Simulation summary

A Si_Sb center in PdNiSb (#216) (substituted fraction x = 1/8) was studied in HISS, where its electronic density of states near the Fermi level (within about 0.4 eV) equals 0.427 states/eV per atom.

SrTl2O2 (#166) was studied in rVV10, where its elastic stiffness coefficient c33 equals 44.99 GPa, its elastic stiffness coefficient c44 equals 16.86 GPa and its Poisson's ratio (Voigt–Reuss–Hill average) equals 0.286.

Within HISS+SOC, a (001) film of WMoIrAg (about 10 Å thick (on the ordered crystal's own axes), with Ru for the outermost Mo) is found to have an electronic density of states near the Fermi level (within about 0.2 eV) of 0.568 states/eV per atom.

Within PET-OMat-S (machine-learned potential), Ru3Ir3Co (#160) is found to have a bulk modulus K of 285 GPa.

Within DFT-HSE06, PuRh3 (111) (#221) (9.1 Å thick) is found to have a WF of 3.89 eV.

Within HISS, FePt2 (001) (#141) (23.0 Å thick) is found to have a calculated electronic band gap of 0.00 eV.

Within TM, LaIrAl (10-10) (#189) (6.1 Å thick) is found to have an electronic density of states near the Fermi level (within about 0.2 eV) of 0.571 states/eV per atom.

NbMo3Co3 (#187) was studied in PET-OMat-S (machine-learned potential), where its ΔE_f equals -0.06 eV per atom.